- Ba6Zn5In (Cmmm): DFT (r2SCAN) Ba 5p electron count per atom (filled states) 6.0, barium 5p band centre (filled states only, Fermi level at zero) -14.10 eV, Zn 3d electron count per atom (filled states) 10, zinc 3d band centre (filled states only, Fermi level at zero) -7.23 eV, In 5s electron count per atom (filled states) 1.7, indium 5s band centre (filled states only, Fermi level at zero) -4.94 eV
- NaIF4 (I4/mcm, no. 140): DFT (r2SCAN) I 5p electron count per atom (filled states) 3.0, VBM-referenced center of mass of the occupied I 5p partial DOS -3.18 eV, F 2p electron count per atom (filled states) 5.5, VBM-referenced center of mass of the occupied F 2p partial DOS -3.81 eV
- Fr2NpO2Br4 (P21/c, no. 14): r²SCAN+U Br 4p electron count per atom (filled states) 5.4, VBM-referenced center of mass of the occupied Br 4p partial DOS -0.80 eV
- Ti2Mn4Ga3 (C2/m, no. 12): DFT (r2SCAN) Ga 4p electron count per atom (filled states) 2.7, gallium 4p band centre (filled states only, Fermi level at zero) -3.33 eV
- Mg3Zr2In3 (Pmmm): DFT (r2SCAN) Zr 4d electron count per atom (filled states) 3.5, zirconium 4d band centre (filled states only, Fermi level at zero) -1.58 eV, In 5s electron count per atom (filled states) 1.3, indium 5s band centre (filled states only, Fermi level at zero) -5.97 eV, In 5p electron count per atom (filled states) 2.7, indium 5p band centre (filled states only, Fermi level at zero) -2.72 eV
- Zr4AgC3 (P63/mmc, no. 194): DFT (r2SCAN) Zr 4d electron count per atom (filled states) 2.8, Ag 4d electron count per atom (filled states) 9.8, silver 4d band centre (filled states only, Fermi level at zero) -5.06 eV, C 2p electron count per atom (filled states) 3.3, carbon 2p band centre (filled states only, Fermi level at zero) -3.05 eV
- C5H3BrO2 (Pna21, no. 33): r²SCAN+rVV10 Br 4p electron count per atom (filled states) 5.0, VBM-referenced center of mass of the occupied Br 4p partial DOS -2.54 eV
- Na2SrOsO6 (P21/c, no. 14): DFT (r2SCAN) Os 5d electron count per atom (filled states) 4.6, VBM-referenced center of mass of the occupied Os 5d partial DOS -5.43 eV, O 2p electron count per atom (filled states) 4.9, VBM-referenced center of mass of the occupied O 2p partial DOS -1.92 eV
- Ag4BiF7 (C2/m, no. 12): r²SCAN+rVV10 Ag 4d electron count per atom (filled states) 9.9, VBM-referenced center of mass of the occupied Ag 4d partial DOS -1.73 eV, Bi 6s electron count per atom (filled states) 1.8, VBM-referenced center of mass of the occupied Bi 6s partial DOS -8.10 eV, Bi 6p electron count per atom (filled states) 1.0, VBM-referenced center of mass of the occupied Bi 6p partial DOS -5.54 eV
- BaSrSb (P4/nmm): r²SCAN+rVV10 Ba 5p electron count per atom (filled states) 6.0, barium 5p band centre (filled states only, Fermi level at zero) -14.42 eV, Sb 5s electron count per atom (filled states) 1.8, antimony 5s band centre (filled states only, Fermi level at zero) -8.92 eV, Sb 5p electron count per atom (filled states) 4.9, antimony 5p band centre (filled states only, Fermi level at zero) -2.14 eV
- Na3BiPu2Te6 (C2/m, no. 12): r²SCAN+rVV10 Te 5s electron count per atom (filled states) 1.7, VBM-referenced center of mass of the occupied Te 5s partial DOS -10.33 eV, Te 5p electron count per atom (filled states) 4.6, VBM-referenced center of mass of the occupied Te 5p partial DOS -1.87 eV
- LaC2IO6 (C2/c, no. 15): DFT (r2SCAN) I 5p electron count per atom (filled states) 4.5, VBM-referenced center of mass of the occupied I 5p partial DOS -0.81 eV, O 2p electron count per atom (filled states) 4.6, VBM-referenced center of mass of the occupied O 2p partial DOS -3.58 eV
- Y3BiTe (Pnma, no. 62): r²SCAN+rVV10 Y 4d electron count per atom (filled states) 2.2, yttrium 4d band centre (filled states only, Fermi level at zero) -2.05 eV, Bi 6s electron count per atom (filled states) 1.6, bismuth 6s band centre (filled states only, Fermi level at zero) -11.54 eV, Bi 6p electron count per atom (filled states) 3.8, bismuth 6p band centre (filled states only, Fermi level at zero) -3.06 eV
- Ba3Mg2Au4Ga2 (P-3m1, no. 164): DFT (r2SCAN) Ga 4p electron count per atom (filled states) 2.7, gallium 4p band centre (filled states only, Fermi level at zero) -2.07 eV
- CaSn(PO4)2 (P-3, no. 147): DFT (r2SCAN) O 2p electron count per atom (filled states) 5.1, VBM-referenced center of mass of the occupied O 2p partial DOS -2.78 eV
- Mg3Ir2Ga9 (Immm, no. 71): DFT (r2SCAN) Ir 5d electron count per atom (filled states) 8.2, iridium 5d band centre (filled states only, Fermi level at zero) -3.09 eV, Ga 4s electron count per atom (filled states) 1.1, gallium 4s band centre (filled states only, Fermi level at zero) -7.04 eV, Ga 4p electron count per atom (filled states) 2.4, gallium 4p band centre (filled states only, Fermi level at zero) -4.07 eV